{"compound": "Fe5Co3PdNi intermetallic", "space_group": "P4mm", "system": "(1 1 0) surface plane, 7.6 Å film", "method": "HISS", "density of states within about 0.2 eV of the Fermi energy [states/eV per atom]": 0.176, "maximum site-projected spin moment [Bohr magnetons]": 3.513}
{"compound": "Cd2Mg2STe3", "space_group": "Cm", "system": "(0 1 0) surface plane, 8.9 Å film", "method": "PBEsol", "γ_surf [J m-2]": 0.32}
{"compound": "Na2GeS3", "space_group": "P21/c", "system": "Te substituting for S (5-fold site), 1 in 12", "method": "HSE06", "ΔE_sub [eV]": 0.80}
{"compound": "Co4Cu intermetallic", "space_group": "P-6m2", "method": "HISS", "remark": "doubtful: the cell isn't fully relaxed", "density of states within about 0.4 eV of the Fermi energy [states/eV per atom]": 0.325, "spin polarization P close to the Fermi level [%]": -32.08, "maximum site-projected spin moment [Bohr magnetons]": 2.184}
{"compound": "Co3PdNi intermetallic", "space_group": "Cmcm", "system": "(0 0 1) surface plane, 6.0 Å film", "method": "PBEsol", "work function Φ [eV]": 5.10}
{"compound": "titanium tantalum chromium nitride Ti4Ta3CrN6", "space_group": "C2/m", "method": "r2SCAN", "density of states within about 0.4 eV of the Fermi energy [states/eV per atom]": 0.482, "mixing energy relative to Ti2Cr2N3 and Ti2Ta2N3 in the I4/mmm structure [meV per atom]": 9.711}
{"compound": "CaMg4Pd2", "space_group": "P42/mnm", "system": "(001) surface, 8.8 Å film", "method": "r2SCAN+rVV10", "remark": "doubtful", "density of states within about 0.2 eV of the Fermi energy [states/eV per atom]": 0.553}
{"compound": "NiCu2Sn4 intermetallic", "space_group": "C2/m", "system": "(0 0 1) surface plane, 15.4 Å film", "method": "BEEF-vdW", "work function Φ [eV]": 4.31}